Crystal; Space group; System; Method; Remark; Density of states within about 0.2 eV of the Fermi level [states/eV per atom]
YPd2Sn; P6_3/mmc, hexagonal; -; r2SCAN meta-GGA; -; 0.453
ordered ScSe0.5S0.5; R3m, rhombohedral; (11-20) slab, 10.9 Å film; WC; -; 0.632
Ag2Te2Se; C2/m, monoclinic; (100) slab, 13.8 Å film; HISS; -; 0.303
Pt4S2Se3Te3; Cm, monoclinic; free-standing 2D crystal, 2 layers; rVV10; -; 0.315
Y5Ir4Ni; P4/mmm, tetragonal; -; BLYP; -; 0.552
SrIrSi; P2_13, cubic; (001) slab, 6.4 Å film; DFT-LDA; -; 0.446
HfSnS2Te2; P2/m; sheet, 1 layer; DFT-LDA; -; 0.148
BaRu2Ge2; Fddd, orthorhombic; (010) slab, 15.7 Å film; GAM; -; 0.567
Ta2Cr; I4/mmm; (001) surface, 19.3 Å film; HSE06 hybrid DFT; -; 0.647
V5Ru2Fe; I4/mmm, tetragonal; (100) slab, 8.3 Å film; HSE06 hybrid DFT; -; 0.605
BaLaBi; I4/mmm, tetragonal; (100) slab, 9.9 Å film; r²SCAN+D4+SOC; -; 1.158
MgLaNiAl; Cmc2_1, orthorhombic; (110) slab, 11.9 Å film; r2SCAN meta-GGA; -; 0.572
YHf2Zr3N6; C2/m, monoclinic; (100) slab, 13.7 Å film; HISS; -; 0.222
Y5HfN6; C2/m, monoclinic; (010) slab, 5.1 Å film; r2SCAN meta-GGA; -; 0.240
CaYPd4Al2; P-6m2, hexagonal; -; HSE12s; -; 0.453
ordered Ta0.8Nb0.2; I4/m, tetragonal; -; HSE06 hybrid DFT; -; 1.093
Sc3PtZn3Si2; P-62m, hexagonal; (10-10) slab, 11.3 Å film; r²SCAN+SOC; -; 0.363
PdAuIn2; P-3m1; (10-10) surface, 7.3 Å film; r2SCAN meta-GGA; -; 0.446
Zr3Ag5; -; (110)-oriented film, about 7 Å thick, with Au for the outermost Ag; HSE06 hybrid DFT; -; 0.427
V3Mo; Cmcm; (110) surface, 14.6 Å film; OFR2; -; 1.313
Ba2Ga3Si; P-6m2; (11-20) surface, 6.5 Å film; DFT (PBEsol); -; 0.780
Zr2TiN2; C2/m; -; r²SCAN+SOC; -; 0.390
YRhNiB2C; I-4m2; (100) surface, 7.2 Å film; HSE06 hybrid DFT; -; 0.206
SrRhZn; P4/nmm, tetragonal; (100) slab, 9.0 Å film; r2SCAN meta-GGA; doubtful; 0.311
LaPt3Sb; I4mm, tetragonal; -; r²SCAN+D3(BJ); -; 0.487
ScPdCu; Cmcm, orthorhombic; -; TASK; -; 0.609
Ag3Cu; R-3m; (10-10) surface, 8.1 Å film; vdW-DF3-opt2; -; 0.309
Y4Ag2ZnAl; R-3m, rhombohedral; -; r²SCAN+SOC; -; 0.682
TaNi3; P6_3/mmc, hexagonal; (0001) slab, 8.5 Å film; DFT (PBEsol); -; 0.665
NbW4; C2/m, monoclinic; (110) slab, 4.2 Å film; r²SCAN+SOC; -; 0.895
LaCoAl; Pbcm, orthorhombic; (100) slab, 5.6 Å film; vdW-DF3-opt1; -; 0.777
SrPdSb; P-6m2, hexagonal; (11-20) slab, 9.1 Å film; HSE06 hybrid DFT; -; 0.566